Computed values

| Compound | Symmetry | Case | Theory | Remark | Result |
|---|---|---|---|---|---|
| ordered Ge0.8Sn0.2S0.2Se0.8 | R3m | - | DFT-PBEsol | - | unit cell dimension a 3.941 angstrom; lattice parameter c 49.63 angstrom; ρ 5.650 g cm⁻³; average nearest-neighbor distance 2.688 angstrom |
| VTaCB | P-6m2 | - | BEEF-vdW | - | near-Fermi-level density of states (DOS, window half-width ≈ 0.2 eV) 0.352 states/eV per atom; mean Fermi speed 4.152 10⁵ m/s; direction-averaged Drude plasma frequency 3.787 eV; ħω_p,ab 3.075 eV; ωp ∥ c 4.910 eV; directionally averaged resistivity–mean free path product 15.84 10⁻¹⁶ Ω m² |
| Hf3Ni2Cu | P4/mmm | - | LAK | doubtful: it includes the strain energy of another functional's geometry | formation enthalpy -0.22 eV/atom |
| ordered CaAuAs0.5P0.5 | P3m1 | - | DFT-PBEsol | without LO-TO splitting | highest phonon wavenumber at q = 0 (without LO–TO splitting) 223 cm-1 |
| Sc3Cu3SiGe2 | P-62m | - | DFT (LDA) | - | near-Fermi-level density of states (DOS, window half-width ≈ 0.2 eV) 0.177 states/eV per atom |
| Zr6C5 | C2/m | - | hybrid DFT (HSE06) | doubtful: it includes the strain energy of another functional's geometry | formation enthalpy -1.00 eV/atom |
| Ti6Zn4AlCd | C2/m | - | PET-OMat-S (machine-learned potential) | - | isotropic aggregate VS 2.745 km/s; Debye temperature from elastic wave velocities 361.3 K |
| Cs5H3F2 | C2/m | (001) in-plane biaxial strain of +2.4%, no out-of-plane cell relaxation | DFT (r2SCAN) | - | calculated electronic band gap 3.26 eV |
| Ga2AlBP4 | Amm2 | uniaxial strain ∥ [010]: -4.5% | DFT (r2SCAN) | doubtful | ε∞ (isotropic average) 9.325; direction-averaged n(0) 3.054 |
| LiSrP | P-6m2 | - | CHGNet 0.3.0 (machine-learned potential) | without LO-TO splitting | highest phonon wavenumber at q = 0 (without LO–TO splitting) 334 cm-1 |
| NbVS3Te | P3m1 | - | rVV10 | - | unit cell dimension a 3.404 angstrom; lattice parameter c 12.52 angstrom; ρ 4.860 g cm⁻³; average nearest-neighbor distance 2.500 angstrom |
| B2NAs | Pmn21 | lattice parameters set to B2NP values | OFR2 | - | near-Fermi-level density of states (DOS, window half-width ≈ 0.2 eV) 0.043 states/eV per atom |